DFT results

## single zinc adatom at the B-type step edge, with its triangular microfacet, on copper (111)
r2SCAN+rVV10 results
distance to the closest Cu atom at the foot of the step: 2.42 Å
Bader charge at the step's foot: 0.19 e
Hirshfeld spin moment, absolute value, at the step's foot: 0.00 μ_B